Computed values

PBEsol predicts that Sb4PAs3 (Pmm2) (on the lattice of In4PAs3) has a density of electronic states g(E) within roughly 0.2 eV on either side of the Fermi level of 0.510 states/eV per atom.

PBEsol predicts that C2Ge2Si3Ta (P3m1) (15 GPa) has a density of electronic states g(E) within roughly 0.2 eV on either side of the Fermi level of 0.253 states/eV per atom.

RPBE gives Sr2HfRuO6 (I4/m) (+2.4% uniaxial strain along [100]) a density of electronic states g(E) within roughly 0.2 eV on either side of the Fermi level of 0.293 states/eV per atom, a spin polarisation near the Fermi level of -99.33 %, a max. atomic spin moment ms of 1.377 Bohr magnetons, a total energy per atom referenced to zero strain of 4.500 meV/atom and a uniaxial stress (+ tensile, − compressive) of 4.469 GPa.

PBE predicts that SnSTe (R3m) has a density of electronic states g(E) within roughly 0.2 eV on either side of the Fermi level of 0.617 states/eV per atom and an avg. Fermi velocity vF of 6.349 10⁵ m/s.

PW91 predicts that CsCl-type PtSc has a density of electronic states g(E) within roughly 0.2 eV on either side of the Fermi level of 0.634 states/eV per atom and an avg. Fermi velocity vF of 6.808 10⁵ m/s.

optB86b-vdW predicts that the copper oxide CuO (P42/mmc) ((001) plane strained biaxially by -4.5%, remaining dimensions unchanged) has a density of electronic states g(E) within roughly 0.2 eV on either side of the Fermi level of 0.576 states/eV per atom and an avg. Fermi velocity vF of 2.880 10⁵ m/s.

PBE gives NaCl-type HV a density of electronic states g(E) within roughly 0.2 eV on either side of the Fermi level of 0.820 states/eV per atom and an avg. Fermi velocity vF of 2.949 10⁵ m/s.

vdW-DF-C09 gives Ni3Sn3Sb (Cm) (+1.5% biaxial strain in the (100) plane, other dimensions held) a density of electronic states g(E) within roughly 0.2 eV on either side of the Fermi level of 0.467 states/eV per atom, a total energy per atom referenced to zero strain of 6.337 meV/atom and a half-trace of the in-plane stress tensor (compression negative) of 3.568 GPa.

PBE predicts that the lead zinc telluride PbZnTe2 (R-3m) has a density of electronic states g(E) within roughly 0.2 eV on either side of the Fermi level of 0.209 states/eV per atom, an avg. Fermi velocity vF of 5.912 10⁵ m/s, a G_VRH of 16.92 GPa, an E_Hill of 45.16 GPa, a C11 of 63.78 GPa and a C12 of 37.00 GPa.

PBE gives the beryllium tantalum vanadium carbide Be2TaVC2 (P-6m2) (+0.75% (10-10) biaxial strain) a density of electronic states g(E) within roughly 0.2 eV on either side of the Fermi level of 0.506 states/eV per atom, a total energy per atom referenced to zero strain of 1.435 meV/atom and a half-trace of the in-plane stress tensor (compression negative) of 3.458 GPa.

PBE+SOC predicts that Cu has a density of electronic states g(E) within roughly 0.2 eV on either side of the Fermi level of 0.313 states/eV per atom and an avg. Fermi velocity vF of 10.75 10⁵ m/s.

r²SCAN gives a nanosheet of niobium molybdenum sulfide NbMoS4 (uniaxial strain εyy = +1%, y in-plane and ⊥ shortest lattice vector) a density of electronic states g(E) within roughly 0.2 eV on either side of the Fermi level of 0.436 states/eV per atom.